Simulation summary

At the r²SCAN level, Ca substituting for Ba (14-fold site) in Ba3Ag2 [R-3] (1 in 18) shows a D(E) averaged from about 0.4 eV below to about 0.4 eV above E_F of 0.953 states/eV per atom.
According to HSE, tetragonal In2 Pd1 Rh1 [P4/mmm] has a D(E) averaged from about 0.4 eV below to about 0.4 eV above E_F of 0.336 states/eV per atom.
According to AM05, Au substituting for Rh (site 1 of 4) in Rh8Pt3 [C2/m] (1 in 24) has a D(E) averaged from about 0.4 eV below to about 0.4 eV above E_F of 1.550 states/eV per atom.
According to GGA-PBEsol, a neutral O interstitial in Sr4Ga3Ge [Pmm2] (32-atom cell) has a D(E) averaged from about 0.4 eV below to about 0.4 eV above E_F of 0.619 states/eV per atom.
At the r²SCAN+SOC level, orthorhombic Ca1 Cu1 Sn1 [Pnma] shows a D(E) averaged from about 0.4 eV below to about 0.4 eV above E_F of 0.400 states/eV per atom.
At the vdW-DF-cx level, a neutral O interstitial defect in rhombohedral Ga4 Ni3 Sr3 [R3m] (supercell size: 30 atoms) (remark: doubtful: the average over energy may be far from the value at the Fermi level itself, and can even change the other way) shows a D(E) averaged from about 0.4 eV below to about 0.4 eV above E_F of 0.507 states/eV per atom.
According to vdW-DF2, monoclinic Sc5 Se5 Si1 [C2/m] has a D(E) averaged from about 0.4 eV below to about 0.4 eV above E_F of 0.273 states/eV per atom.
At the OFR2 level, P substituting for Ge (site 2 of 5) in Sn2Ge5 [P-1] (1 in 20) shows a D(E) averaged from about 0.4 eV below to about 0.4 eV above E_F of 0.148 states/eV per atom.
At the r²SCAN+SOC level, Sc3Cu4Ge4 [Immm] shows a D(E) averaged from about 0.4 eV below to about 0.4 eV above E_F of 0.240 states/eV per atom.
At the GGA-PBEsol level, monoclinic As2 Ca1 Eu1 Ge1 [Cm] shows a D(E) averaged from about 0.4 eV below to about 0.4 eV above E_F of 1.317 states/eV per atom, a spin polarization near E_F of 91.00 %, a maximum spin magnetic moment on a single atom of 6.555 μB and an enthalpy of mixing ΔH_mix from the Cmc21 end members Ca2GeAs2 and Eu2GeAs2 of 5.347 meV per atom.
At the optB88-vdW level, TiV5Sb2 [P-4m2] shows a D(E) averaged from about 0.4 eV below to about 0.4 eV above E_F of 1.164 states/eV per atom.
At the HSE level, tetragonal O4 Ti1 W1 [I41md] shows a D(E) averaged from about 0.4 eV below to about 0.4 eV above E_F of 0.386 states/eV per atom.